Computed values

| crystal | case | functional | remark | E_B(Hf 4f7/2) − E_B(substrate Hf 4f7/2) [eV] |
|---|---|---|---|---|
| clean m-HfO₂(1̄11) | surface Hf atom (bonded to 6 O and H; 1.4 Å below the adsorbate-free surface's top heavy atom; one of 3 alike) beside intact adsorbed Si2H6, coverage 0.76 per nm² | HSE06 ΔSCF on r2SCAN+rVV10 geometries | its lab check passed, but had no case like this; at best metastable, as a reacted form is lower; less sure for a transition metal in a compound | 0.02 |